Simulation summary

AlIn<sub>2</sub>P<sub>2</sub>As (I-4m2), (001) plane strained biaxially by -0.8% | GFN1-xTB (tight binding) (remark: without LO-TO splitting) | maximum zone-center phonon frequency (no LO-TO splitting): 371 1/cm
stannite-type ZnCu<sub>2</sub>SiTe<sub>4</sub> | PET-OMat-S (machine-learned potential) | volume per atom: 27 A^3/atom